Simulation summary

[HSE06] tetragonal AsGeLaRu2 in I4mm: formation energy = -0.95 eV/atom